Simulation summary

Crystal & System & Functional & r(B–Br) for the bond made in the reaction [Å] & Mayer bond order of the new B–Br bond made by the reaction \\
\hline
transition state for the gas-phase ligand-exchange reaction BBr$_{3}$ + BH$_{3}$ → BHBr$_{2}$ + BH$_{2}$Br & elementary reaction 2 of 2 in the spin-singlet route & ωB97X-D3(BJ) & 1.94 & 1.16 \\